Simulation summary

Task: estimate the r2SCAN meta-GGA result for CsAcOSe in #160 (remark: without LO-TO splitting).
Answer: highest Γ-point phonon frequency 280 cm-1

Q: What does DFT-LDA give for chalcopyrite CuGaS2 in I-42d?
A: The lowest ω$_{opt}$(Γ) (< 0 if imaginary) is 89.18 cm-1.

Task: estimate the RS-DDH result for magnesium orthogermanate in #36 (at 5 GPa).
Answer: calculated minimum direct band gap 6.842 eV
Experimentally, Mg2GeO4 (spinel, Fd-3m) has an optical gap of 5.1 eV (film, spectroscopic ellipsometry).

Q: What does WC give for carborundum in #136 (-1.6% biaxial strain in the (001) plane)?
A: The calculated minimum direct band gap is 2.324 eV.
In the lab, unstrained SiC (3C, F-43m) shows a smallest direct gap of 5.8 eV (X5v-X1c critical point transition, assigned with band calculation, reflectivity).

Task: estimate the GGA-PBEsol result for V$_{4}$LiCuC$_{2}$ in #187 (on the lattice of V4AuCuC2) (remark: doubtful: the average over energy may be far from the value at the Fermi level itself, and can even change the other way).
Answer: D(E) averaged from about 0.2 eV below to about 0.2 eV above E$_{F}$ 0.793 states/eV per atom

Task: estimate the GFN1-xTB (tight binding) result for ordered Sn$_{0.25}$Si$_{0.75}$ in #51 (-2% uniaxial strain along [001]).
Answer: atomic volume 24.2 Å^3/atom

Q: What does MACE-MPA-0 (machine-learned potential) give for RuAl$_{2}$ in #139 (-2.25% uniaxial strain along [110])?
A: The atomic volume is 13.6 Å^3/atom.

Q: What does r2SCAN meta-GGA give for PtNiCu2Al4 in Pmmm?
A: The intrinsic resistivity at 300 K is 9.4 micro-ohm cm.